Computed values

- WTlCl6 (space group F-43m): PET-MAD-S 1.6 (machine-learned potential) lowest optical phonon frequency at Γ (imaginary shown as negative) 16.53 cm⁻¹
- MnCo2PdNi4 (space group P-4m2): SevenNet-l3i5 (machine-learned potential) lowest optical phonon frequency at Γ (imaginary shown as negative) 116.4 cm⁻¹
- CoPtNi2Ag4 (space group I4mm): DFT-r2SCAN lowest optical phonon frequency at Γ (imaginary shown as negative) 75.12 cm⁻¹
- NbRuCo (space group P6_3/mmc): DFT-PBEsol lowest optical phonon frequency at Γ (imaginary shown as negative) 123.0 cm⁻¹
- NiInSn (space group F-43m): DFT-PBEsol lowest optical phonon frequency at Γ (imaginary shown as negative) 141.7 cm⁻¹
- MnNi3Cu3 (space group I4mm): MACE-MPA-0 (machine-learned potential) lowest optical phonon frequency at Γ (imaginary shown as negative) 84.93 cm⁻¹
- TiMnCoSn (space group F-43m): BEEF-vdW lowest optical phonon frequency at Γ (imaginary shown as negative) 219.8 cm⁻¹
- WIr2Co (space group I4/mmm): DFT-HSE06 lowest optical phonon frequency at Γ (imaginary shown as negative) 94.11 cm⁻¹
- CaTiIrAl (space group F-43m): B1WC lowest optical phonon frequency at Γ (imaginary shown as negative) 157.1 cm⁻¹
- RuPtAg2Al4 (space group P4mm): DFT-PBEsol lowest optical phonon frequency at Γ (imaginary shown as negative) 60.07 cm⁻¹
- Ir5Ni (space group Cmmm): SevenNet-l3i5 (machine-learned potential) lowest optical phonon frequency at Γ (imaginary shown as negative) 68.45 cm⁻¹
- ScVSb (space group I4/mmm): DFT-HSE06 lowest optical phonon frequency at Γ (imaginary shown as negative) 65.11 cm⁻¹